DFT results

When HgZnSeTe (space group #160) is calculated with DFT (r2SCAN) (remark: doubtful: the gap is so narrow that the bands may be crossed or inverted), the calculated band gap E_g is 0.1 eV.

We ran hybrid DFT (HSE06) on NaRa2O6Br (space group Fm-3m) (on the lattice of NaRa2O6I) and found that its calculated band gap E_g is 2.7 eV.

We ran DFT (LDA) on MgZrTeO6 (space group #149) (biaxially strained by +1% in the (11-20) plane) and found that its calculated band gap E_g is 2.4 eV.

We ran GW (G₀W₀@r²SCAN) on Al2NP (space group P-4m2) and found that its calculated band gap E_g is 2.5 eV.

We ran hybrid DFT (HSE06) on RbNa2CuS2 (space group #139) and found that its calculated band gap E_g is 3.1 eV.

We ran HSE12 on MgZnCd5Te7 (space group #8) (at a pressure of 3 GPa) and found that its calculated band gap E_g is 2.3 eV.

We ran DFT-PBEsol on CsTl2BiF6 (space group #146) and found that its calculated band gap E_g is 4.0 eV.

We ran r²SCAN+D3(BJ) on CaThF6 (space group #225) and found that its calculated band gap E_g is 7.8 eV.

We ran DD-r²SCANH on Au3TaSe4 (space group P-43m) and found that its calculated band gap E_g is 1.4 eV.

We ran r²SCAN+SOC on SnGe2Si2 (space group #44) (remark: doubtful: the gap is so narrow that the bands may be crossed or inverted) and found that its calculated band gap E_g is 0.1 eV.

We ran DFT (r2SCAN) on ZnLaSn (space group #129) and found that its calculated band gap E_g is 0.0 eV.

We ran rVV10 on CCl2F2 (space group Fdd2) and found that its calculated band gap E_g is 5.3 eV.

We ran DD-PBE0 on PtS2Cl6 (space group #2) and found that its calculated band gap E_g is 3.7 eV.

We ran HSE12 on ZnBr3 (space group #5) and found that its calculated band gap E_g is 4.0 eV.

When MgHg2Te3 (space group #119) is calculated with PBEsol+D3(BJ) (remark: doubtful: the gap is so narrow that the bands may be crossed or inverted), the calculated band gap E_g is 0.0 eV.

When RbKAuAs (space group #40) is calculated with hybrid DFT (HSE06), the calculated band gap E_g is 1.7 eV.

When CdHgS2 (space group #115) (4/4 superlattice) is calculated with DFT (r2SCAN), the calculated band gap E_g is 0.4 eV.

When zinc-blende BeSe (biaxially strained by -1.2% in the (111) plane) is calculated with hybrid DFT (HSE06), the calculated band gap E_g is 3.4 eV. Measurements on unstrained BeSe (F-43m) find a band gap of 4.2 eV.

We ran CAM-B3LYP on fluorite-type SrCl2 and found that its calculated band gap E_g is 9.6 eV. Experimentally, it has a band gap of 7.5 eV.

We ran hybrid DFT (HSE06) on MgTe (space group #160) (biaxially strained by +1% in the (0001) plane) and found that its calculated band gap E_g is 3.1 eV. As measured, unstrained MgTe (phase not stated) has a band gap of 3.6 eV.

When NiTa7 (space group P4/mmm) (on the lattice of TiTa7) is calculated with SOGGA, the calculated band gap E_g is 0.0 eV.

When ZrPd2Hg (space group Fmmm) is calculated with DFT-PBEsol, the calculated band gap E_g is 0.0 eV.

When Cu2CdSnSe2S2 (space group #42) is calculated with hybrid DFT (HSE06), the calculated band gap E_g is 0.9 eV.

When SrLaAu2P2 (space group #164) (-3.6% uniaxial deformation along [11-20], cell otherwise fixed) is calculated with DFT (r2SCAN), the calculated band gap E_g is 0.0 eV.

When HgBe3S3Se (space group #160) is calculated with hybrid DFT (HSE06), the calculated band gap E_g is 2.3 eV.

When TaAu5 (space group C2/m) is calculated with HISS+SOC, the calculated band gap E_g is 0.0 eV.

When TiTa3Nb2C6 (space group #156) is calculated with hybrid DFT (HSE06), the calculated band gap E_g is 0.0 eV.

We ran hybrid DFT (HSE06) on Ga4PAs2Sb (space group #115) and found that its calculated band gap E_g is 1.1 eV.

When YAuAgAl (space group #216) (in the YAuAgIn lattice) is calculated with hybrid DFT (HSE06), the calculated band gap E_g is 0.0 eV.

When VAu (space group #123) is calculated with HSE12s, the calculated band gap E_g is 0.0 eV.

When CsKRb2Mg4Sb4 (space group #107) is calculated with DFT-PBEsol, the calculated band gap E_g is 1.1 eV.

We ran PBEsol+SOC on Hf4N (space group #221) and found that its calculated band gap E_g is 0.0 eV.